According to SevenNet-0 (machine-learned potential), Nb2TiGe2 (P4/mbm) has an elastic constant C44 of 42.17 GPa, a highest zone-centre vibration of the computed cell of 255.7 cm⁻¹, a Poisson's ratio (Hill average) of 0.382, a longitudinal speed of sound in a polycrystal of 5.351 km/s, a transverse speed of sound in a polycrystal of 2.342 km/s and an elastic Debye temperature of 305.8 K.